Q: What does r²SCAN ΔSCF on r²SCAN+rVV10 geometries give for a surface O atom (bonded to H and 2 La, and to Al of the adsorbate; 0.2 Å above the adsorbate-free surface's top heavy atom) beside the adsorbed product of the step O-AlMeCl* + H2O → O-AlCl(OH)* + CH4 (earlier: AlMe2Cl monomer binds at O-H and loses Me as CH4) on hydroxyl-terminated hexagonal La₂O₃(0001) with a surface OH density of 10.0 nm⁻² (coverage 0.83 × 10¹⁴ cm⁻²) (remark: its lab check passed, but had no case like this; one of several forms of this termination; the surface is metastable, as it has a lower form; the product may have lower forms; a little less sure, as it converged slowly)?
A: The BE(O 1s) relative to E_vac of the surface prior to adsorption (single-line experimental calibration) is 535.74 eV.

Q: What does HSE06 ΔSCF on r²SCAN+rVV10 geometries give for a surface O atom (bonded to Ti, and to Si of the adsorbate; accepting an H bond from O; 0.1 Å above the adsorbate-free surface's top heavy atom) beside the adsorbed product of the step O-H* + SiH2(NEt2)2 → O-SiH2(NEt2)* + HNEt2 on hydroxylated anatase TiO₂ (001) facet with 4.7 singly coordinated OH groups per nm² (coverage 0.78 × 10¹⁴ cm⁻²) (remark: its lab check passed, but had no case like this; the real surface's full reconstruction is left out; the product may have lower forms)?
A: The BE(O 1s) relative to E_vac of the surface prior to adsorption (single-line experimental calibration) is 536.29 eV and the O 1s binding energy shift relative to the substrate peak is 0.53 eV.

Q: What does RPBE ΔSCF on r²SCAN+rVV10 geometries give for an O atom (bonded to W, and to Ru of the surface) of intact adsorbed WOCl4 on (2×2)-O_hcp/Ru(0001) at θ_O = 0.25 (coverage 0.99 × 10¹⁴ cm⁻²) (remark: its lab check passed, but had no case like this; at best metastable, as a reacted form is lower)?
A: The O 1s core-level binding energy relative to EF (calibrated against one experimental peak) is 530.47 eV.

Q: What does r²SCAN ΔSCF on r²SCAN+rVV10 geometries give for an O atom (in C2F3O2; bonded to C, and to Sn of the surface) of the adsorbed product of the step OH* + CF3COOH → O2CCF3* + H2O on hydroxylated rutile-phase SnO₂(110) with 4.7 on-top OH and 4.7 bridging OH per square nanometre (coverage 0.78 × 10¹⁴ cm⁻²) (remark: its lab check passed, but had no case like this; the product may have lower forms)?
A: The BE(O 1s) relative to E_vac of the surface prior to adsorption (single-line experimental calibration) is 537.59 eV, the O 1s binding energy shift relative to the substrate peak is 1.59 eV, the O 1s CLS in the initial-state approximation, relative to the substrate peak is 0.46 eV and the final-state contribution to the O 1s core-level shift relative to the substrate peak is 1.13 eV.

Q: What does PBEsol ΔSCF on r²SCAN+rVV10 geometries give for an O atom (bonded to 3 Al of the surface) of the adsorbed product of the step OMe* → O* + CH3* (earlier: OMe is adsorbed alone) on pristine Al(111) (coverage 0.91 × 10¹⁴ cm⁻²) (remark: its lab check passed, but had no case like this; the product may have lower forms)?
A: The O 1s core-level binding energy relative to EF (calibrated against one experimental peak) is 531.09 eV.

Q: What does PBEsol ΔSCF on r²SCAN+rVV10 geometries give for a surface O atom (bonded to Zn, and to C of the adsorbate; accepting an H bond from O; 0.6 Å above the adsorbate-free surface's top heavy atom) beside intact adsorbed hexafluoroacetylacetone (enol) on hydroxylated (0001) surface of wurtzite ZnO with 5.6 bridging OH groups per nm² (coverage 0.92 × 10¹⁴ cm⁻²) (remark: its lab check passed, but had no case like this; the slab has an unscreened polarization field; the slab's own field lowers the top's lines by roughly 0.2 eV against the substrate's; a bond of the surface opens)?
A: The BE(O 1s) relative to E_vac of the surface prior to adsorption (single-line experimental calibration) is 534.32 eV and the O 1s binding energy shift relative to the substrate peak is 0.79 eV.

Q: What does HSE06 ΔSCF on r²SCAN+rVV10 geometries give for a surface O atom (bonded to 2 Hf, and to Hf of the adsorbate; 1.4 Å below the adsorbate-free surface's top heavy atom) beside the adsorbed product of the step O-Hf(NEtMe)3* + H2O → O-Hf(NEtMe)2(OH)* + HNEtMe (earlier: Hf(NEtMe)4 binds at O-H and loses NEtMe as HNEtMe) on HfO₂ (amorphous, 6.7 surface OH per nm²) (coverage 0.84 × 10¹⁴ cm⁻²) (remark: its lab check passed, but had no case like this; one small patch, and a learned potential made the glass; the product may have lower forms)?
A: The BE(O 1s) relative to E_vac of the surface prior to adsorption (single-line experimental calibration) is 534.48 eV and the O 1s binding energy shift relative to the substrate peak is 0.13 eV.

Task: estimate the PBEsol ΔSCF on r²SCAN+rVV10 geometries result for a surface O atom (bonded to 2 H and Al; donating 2 H bonds to O; level with the adsorbate-free surface's top heavy atom; O-Al 1.82 Å) beside reacted acetic acid (split into C2H3O2 (on Al) and H (on O)) on AlN(0001) with 75% OH and 25% H₂O on the top-layer Al sites (coverage 1.00 × 10¹⁴ cm⁻²) (remark: its lab check passed, but had no case like this; the slab has an unscreened polarization field; the surface is metastable, as it has a lower form; the slab's own field lowers the top's lines by roughly 0.55 eV against the substrate's; other products may be lower).
Answer: BE(O 1s) relative to E_vac of the surface prior to adsorption (single-line experimental calibration) 537.74 eV